Simulation summary

Task: estimate the GGA-PBEsol result for Ru$_5$MnSi$_4$ in No. 123 (remark: not the ground state).
Answer: volume 12.5 Å³ per atom

Q: What does SevenNet-l3i5 (machine-learned potential) give for YLu2Cu3 in P4/mmm?
A: The volume is 19.9 Å³ per atom.

Task: estimate the HSEsol result for HgSe$_2$ in No. 225 (on the lattice of ZnSe2).
Answer: computed band gap 0.00 eV

Task: estimate the N12 result for InCuSe in R-3m.
Answer: energy of formation 0.09 eV per atom

Task: estimate the RPA@PBEsol result for NiAg$_2$ in No. 164 (remark: doubtful: it includes the strain energy of another functional's geometry).
Answer: energy of formation 0.22 eV per atom

Task: estimate the DFT-LDA result for AuFe$_8$ in No. 71 (spins alternating (001) planes).
Answer: computed band gap 0.00 eV

Task: estimate the r²SCAN result for ZnHg$_2$PbSe$_4$ in No. 6.
Answer: density 6.891 g/cm³, mean distance to the nearest neighbour 2.580 Å, lattice constant a 6.966 Å, lattice constant b 4.249 Å, lattice constant c 8.081 Å and β of the conventional cell 94.45 °

Q: What does GGA-PBEsol give for scrutinyite (PbO$_2$) (+1.6% uniaxial strain along [001])?
A: The energy relative to the unstrained cell is 1.137 meV/atom and the uniaxial stress, positive in tension is 1.849 GPa.

Q: What does r²SCAN give for InLu$_3$N$_2$ in No. 194?
A: The density is 10.66 g/cm³, the mean distance to the nearest neighbour is 2.486 Å, the lattice constant a is 3.401 Å, the lattice constant c is 20.77 Å and the mean distance from the Lu site to its first shell of neighbours is 2.367 Å.

Q: What does GGA-PBEsol give for ScSe in No. 194 (on the lattice of ScTe) (remark: doubtful)?
A: The mean Fermi velocity is 2.537 10⁵ m/s.

Task: estimate the PBEsol+DMFT result for VPtSe₄ in C2/m, no. 12.
Answer: largest lasting moment of a d shell in the paramagnet 1.320 μB, largest instantaneous moment of a d shell 2.135 μB and mass enhancement of the quasiparticles 2.521

Task: estimate the r²SCAN result for Mo$_4$WNb$_2$ in No. 42 (+1.2% uniaxial strain along [010]).
Answer: longest distance from W to its first shell of neighbours 3.246 Å and mean transverse strain -0.399 %